| Formula | System | Method | Remark | Tensile surface stress along the 5.09 Å in-plane lattice vector (compression negative) [N/m] | Surface stress perpendicular to the 5.09 Å cell edge (tensile positive) [N/m] | Surface shear stress magnitude along the 5.09 Å cell vector [N/m] |
|---|---|---|---|---|---|---|
| a free-standing (001) film of 4 cation layers cut from monoclinic (P21/c) HfO2 | with 2 H2O taken up on each face per 26 Å² cell | r²SCAN+rVV10 | not checked against measurements | 0.16 | 1.43 | 0.61 |